{"formula": "wurtzite GaN", "sg": "P63mc, #186", "case": "Ca_Ga-Ge_Ga pair, charge +1, spin 1/2, about C1 symmetry, nucleus: Ga with 4 N at 1.92 to 1.96 Å, 1.96 Å from the atom with the most spin, the higher in isotropic coupling's size of 2 such", "xc": "DD-PBE0 on HSE06 geometries", "quadrupole coupling eQVzz/h of ⁶⁹Ga [MHz]": 19.7, "net spin on the atom (in its Voronoi cell) [electrons]": -0.007}